{"compound": "MgNaSb", "space_group": "P4/nmm, tetragonal", "method": "r²SCAN", "average electron effective mass [m₀]": 0.47}